r2SCAN+rVV10 (on a learned potential's structures, which DFT didn't relax again where its forces were small, with any size correction from that potential's own relaxations) predicts that IrSbI (P-3m1) (ion: I, by: vacancy, directions: 1) has a migration energy for vacancy-mediated I diffusion along the most favorable pathway of 1.37 eV.

r2SCAN+rVV10 (on a learned potential's structures, which DFT didn't relax again where its forces were small, with any size correction from that potential's own relaxations) predicts that SnV₂I₆ (P3̄1m) (ion: I, by: vacancy, directions: 1) has a migration energy for vacancy-mediated I diffusion along the most favorable pathway of 0.77 eV.